DFT results

Formula, Symmetry, Case, Method, Calculated E_gap [eV]
LiBaAlF6 (lithium barium aluminum fluoride), "P312, trigonal", -, DFT (LDA), 6.81
GaAl4PAs4(1 0 0) surface, "Imm2, orthorhombic", film 4.0 angstroms in thickness, DFT-PBEsol, 1.89
Au2Cu8Si (gold copper silicide), "C2/m, monoclinic", -, DFT (r2SCAN), 0.00
Hf-V-Ga compound HfVGa, "P4/nmm, tetragonal", "(1 0 0) slab, film 3.7 angstroms in thickness", DFT (LDA), 0.00
InGaSSe(1 0 0) surface, "P2/m, monoclinic", film 9.4 angstroms in thickness, hybrid DFT (HSE06), 0.00
SrPdGa2Si, C2, -, HISS, 0.00
Fe-Ir-Al compound Fe2IrAl3, "P4/mmm, tetragonal", "(1 1 0) slab, film 6.2 angstroms in thickness", hybrid DFT (HSE06), 0.00
Al3In2GaP4As2, "Cm, monoclinic", -, DFT-PBEsol, 1.29